[r2SCAN+rVV10] clean InAs(111)B-2×2, reaction Ga(CH3)3(g) → Ga(CH3)2* + CH3* (dissociative adsorption) at two atoms of one trimer (bare As and bare As), 1.92 nm² cell (remark: other bonds change too): zero-point correction to the reaction energy (from the separated reactants to the product) = 0.07 eV